Q: What does r2SCAN+rVV10//rev-vdW-DF2 give for BNB adsorbed on the Ru(0001) surface (remark: the same calculation in rev-vdW-DF2 missed its lab check)?
A: The formation energy (against BH3(g), NH3(g) and H2(g)) is -3.04 eV.

Task: estimate the RPBE//rev-vdW-DF2 result for the Mo(CH₃C(O)CHC(CH₂)O) surface species on the (321) facet of Mo (remark: the same calculation in rev-vdW-DF2 missed its lab check).
Answer: formation energy (against Mo(s), CH4(g), H2O(g) and H2(g)) 5.22 eV

Q: What does r²SCAN give for one N atom replacing one O atom in a-InGaZnO₄ at a reduced density of 5.24 g/cm³ (O site with bond lengths of 2.02, 2.04 Å (O–Zn) and 2.22, 2.23 Å (O–In) before defect formation, εF at the CBM, μ = ½E(N₂) and ½E(O₂)) (remark: a learned potential made the glass; not checked against measurements, and a related check on crystals missed; a single hole may be bound too weakly; one site in one model)?
A: The formation energy (charge 0) is 4.68 eV.

Q: What does rev-vdW-DF2 give for PFO adsorbed on the Rh(211) surface (remark: this method missed its lab check)?
A: The formation energy (against H2O(g), PH3(g), HF(g) and H2(g)) is -2.80 eV.